Calculated properties

Task: estimate the mBEEF result for Al4CN2O (space group I-42m).
Answer: computed smallest direct gap 3.209 eV

Task: estimate the HSE06 result for B2PAs (space group P-4m2) (+3% [100]/[001] shear strain).
Answer: computed smallest direct gap 1.962 eV